formula, space group, theory, result
diamond cubic Si, -, rVV10, highest zone-center phonon frequency of the computed cell 498.9 cm^-1
ordered Ta0.5Nb2.5S2O2, #6, SevenNet-l3i5 (machine-learned potential), highest zone-center phonon frequency of the computed cell 521.3 cm^-1
YF3, #221, GGA-PBE, highest zone-center phonon frequency of the computed cell 561.0 cm^-1
Hg4Zn6Te5SSe4, Pm, PET-OMat-S (machine-learned potential), highest zone-center phonon frequency of the computed cell 265.3 cm^-1; energy relative to the composition-weighted average of Hg2Zn3S3Se2 and Hg2Zn3Te3Se2 in their R3m forms 6.277 meV atom⁻¹
HgK4P2, #166, GGA-PBEsol, highest zone-center phonon frequency of the computed cell 328.5 cm^-1
Si2N2O, #44, GGA-PBE, highest zone-center phonon frequency of the computed cell 1048 cm^-1
ordered CsPbCl1.5IBr0.5, #47, MACE-MPA-0 (machine-learned potential), highest zone-center phonon frequency of the computed cell 230.7 cm^-1
vacancy-ordered double perovskite PtRb2Cl6, -, GGA-PBEsol, highest zone-center phonon frequency of the computed cell 339.4 cm^-1
LiAgGa2Te4, I-4, PET-MAD-S 1.6+D3(BJ) (machine-learned potential), highest zone-center phonon frequency of the computed cell 343.5 cm^-1; energy relative to the composition-weighted average of AgGaTe2 and LiGaTe2 in their I-42d forms -5.718 meV atom⁻¹
ordered Sn0.25Ge0.75Se, #221, r²SCAN, highest zone-center phonon frequency of the computed cell 126.0 cm^-1
Bi2O2IBr, Pmn21, SevenNet-0 (machine-learned potential), highest zone-center phonon frequency of the computed cell 487.4 cm^-1
zinc-blende GeC, F-43m, MACE-MPA-0 (machine-learned potential), highest zone-center phonon frequency of the computed cell 666.4 cm^-1; ΔH_mix from the Fd-3m end members Ge and C 361.8 meV atom⁻¹
In2Al2AsSb3, Amm2, GGA-PBEsol, highest zone-center phonon frequency of the computed cell 324.3 cm^-1
Ba6N2AsP, #225, r²SCAN, highest zone-center phonon frequency of the computed cell 376.9 cm^-1
gray As, #166, SCAN, highest zone-center phonon frequency of the computed cell 269.1 cm^-1
chalcopyrite GaLiTe2, -, GGA-PBEsol, highest zone-center phonon frequency of the computed cell 323.6 cm^-1